Simulation summary

| compound | symmetry | system | theory | remark | result | lab value |
|---|---|---|---|---|---|---|
| zinc orthostannate (Zn₂SnO₄) | Pbam, orthorhombic | - | GGA-PBE | - | density 6.147 g/cm³; mean distance to the nearest neighbour 1.981 Å; lattice constant a 5.256 Å; lattice constant b 9.738 Å; lattice constant c 3.309 Å; mean distance from the Zn site to its 6 nearest neighbours 2.343 Å | Zn2SnO4 (spinel, Fd-3m): density = 6.393 g/cm³ (X-ray density) |
| YScAlN₃ | C2/m, monoclinic | - | PET-OMAD-S (machine-learned potential) | - | lowest optical phonon at the zone centre (negative if imaginary) -213.5 cm⁻¹ | - |
| NbAg | P6₃/mmc, hexagonal | - | MACE-MPA-0 (machine-learned potential) | - | formation energy 1.12 eV per atom | - |
| NaZn₂ | P6/mmm, hexagonal | 16 GPa | GGA-PBEsol | - | lattice constant a 4.367 Å; lattice constant c 2.561 Å; density 6.037 g/cm³; mean distance to the nearest neighbour 2.534 Å; shortest distance from Na to its first shell of neighbours 2.561 Å; longest distance from Na to its first shell of neighbours 2.828 Å | - |
| Ba₃ZrTi₂O₉ | Amm2, orthorhombic | - | WC | - | theoretical band gap 2.60 eV | - |
| rhombohedral BiFeO3 | R3c | -1% uniaxial strain along [1-100] | GGA-PBEsol | - | magnetic moment 0.00 μB per atom | BiFeO3 (perovskite): saturation moment per atom = 0.01 μB (in a saturating field, 5 K, weak ferromagnetism of canted antiferromagnet, epitaxial film, SQUID magnetometry) |
| Mo₆CoAg | Pm3̄, cubic | - | LDA | - | magnetic moment 0.01 μB per atom | - |
| CsCdP3O6 | R3 | - | MACE-MPA-0+D3(BJ) (machine-learned potential) | without LO-TO splitting | highest zone-center phonon 1024 cm⁻¹ | - |